Calculated properties

r2SCAN+SOC gives a neutral Ga vacancy in Ti2GaC [R-3m] (64-atom cell, from the pure elements) a ΔEf of 2.16 eV.

DFT (r2SCAN) gives H_i⁰ in SrPb2SnTe4 [P4/mmm] (simulation box of 32 atoms) a largest host-atom relaxation distance of 0.350 Å.

DFT (r2SCAN) gives the MgCu5(10-10) surface [R32] (thickness t = 7.8 Å) a surface energy γ of 1.52 J m⁻².

DFT (r2SCAN) predicts that the Zr2TaGe2(101) surface [P4/mbm] (thickness t = 9.9 Å) has a WF of 3.78 eV.

DFT-PBEsol predicts that the (110) surface of ScNbRuRh [F-43m] (13.4 Å film) (remark: doubtful) has a density of states within about 0.2 eV of the Fermi energy of 0.769 states/eV per atom.

DFT (r2SCAN) predicts that Ga2SiO5 [Cmcm] (remark: doubtful: two programs disagree under PBEsol) has a hole effective mass mh* harmonically averaged over directions of 1.501 m_0.

DFT (r2SCAN) predicts that BeCd3Se4 [P-43m] has a bulk modulus B0 of 58 GPa.

DFT-PBEsol predicts that Au3Ag3Al2 [P-62m] has a unit-cell parameter a of 7.223 Å, a c lattice constant of 2.919 Å, a density of 12.19 g/cm3, a mean NN distance of 2.719 Å and a smallest interatomic separation of 2.651 Å.

HSE06+D3 gives a sheet of InSe3 [P1] (1 layer) a mean NN distance of 2.439 Å, a thickness t measured between outermost atomic centres of 4.604 Å, a unit-cell parameter a of 4.126 Å and a b lattice parameter of 8.998 Å.

r2SCAN+rVV10 predicts that a neutral Al vacancy (site 2 of 2) in InGa5Al2N8 [P-42m] (32-atom cell) has a cell spin magnetic moment of 3 μB and a maximum spin magnetic moment on a single atom of 0.573 μB.

OFR2 gives IrGaAl4 [I4_1/amd] a density of states within about 0.4 eV of the Fermi energy of 0.333 states/eV per atom.

r2SCAN+rVV10 predicts that the CoPtNi2Si5(11-20) surface [P3m1] (thickness t = 5.6 Å) has a WF of 4.84 eV.

PBEsol+U gives a neutral F vacancy in Rb2MgMnF6 [Fm-3m] (40-atom cell) a computed maximum gap around the Fermi energy of 3.090 eV and a computed HOMO-LUMO energy gap ΔEHL of 0.576 eV.

DFT (r2SCAN) predicts that Cd_Mg in CaMgIn [I4/mmm] (substituted fraction x = 1/10) has a density of states within about 0.4 eV of the Fermi energy of 0.561 states/eV per atom.

DFT-PBEsol gives In_Bi⁰ in In2SbBi [I-42d] (32-atom supercell, referenced to the pure elements) (remark: doubtful) a ΔEf of 0.64 eV.

hybrid DFT (HSE06) gives Bi_Ni in Cs2Ni3S4 [P6_3/mmc] (substituted fraction x = 1/12) (remark: doubtful: the run may have ended in a false, metastable or unconverged electronic or spin state) a computed maximum gap around the Fermi energy of 0.906 eV, a cell spin magnetic moment of 0.000 μB and a maximum spin magnetic moment on a single atom of 0.000 μB.